First-principles data

Compound & Symmetry & Case & Method & IP [eV] \\
\hline
Au$_3$SnP$_7$ (010) surface & P2$_1$/m & top layer AuSnP, then Au, from the bulk band edges & hybrid DFT (HSE06) & 4.49 \\
Ga$_2$AlAsSe$_3$ (010) surface & Cm & top layer Ga$_2$AlAsSe$_3$, then Ga$_2$AlAsSe$_3$, from the bulk band edges & hybrid DFT (HSE06) & 5.61 \\
In$_3$GaSb$_4$ (101) surface & I-42m & top layer In, then Sb, from the bulk band edges & r2SCAN+rVV10 & 4.67 \\
Ba$_4$CaS$_5$ (10-110) surface & R-3m & top layer Ba$_4$CaS$_5$, then Ba$_4$CaS$_5$, from the bulk band edges & hybrid DFT (HSE06) & 4.96 \\
Y$_2$ScN$_3$ (103) surface & Immm & top layer Y$_2$ScN$_3$, then Y$_2$ScN$_3$, from the bulk band edges & hybrid DFT (HSE06) & 3.73 \\
C2H5AgN2O5 & P21/c & (010) surface, ending in 2 O over H, from the bulk band edges & hybrid DFT (HSE06) & 6.93 \\
In$_4$AsP$_3$ (100) surface & Amm2 & top layer In$_2$AsP, then In$_2$P$_2$, from the bulk band edges & hybrid DFT (HSE06) & 5.44 \\
FePSe (100) surface & P2$_1$/c & top layer Se, then Fe, from the bulk band edges & hybrid DFT (HSE06) & 6.03 \\
BiCuSe$_2$ (001) surface & Pnma & top layer Se, then Cu, from the bulk band edges & hybrid DFT (HSE06) & 5.61 \\
Ba$_3$SrNb$_2$O$_9$ (01-11) surface & P-3m1 & top layer half a plane of BaO, then Ba, from the bulk band edges & DFT (r2SCAN) & 3.89 \\
Sr4Ti5Si4O22 & C2/m & (20-1) surface, ending in half a plane of Ti over 2 O, from the bulk band edges & DFT (r2SCAN) & 7.06 \\
Sr2ZnO3 & Pnma & (101) surface, ending in Zn over O, from the bulk band edges & DFT (r2SCAN) & 5.06 \\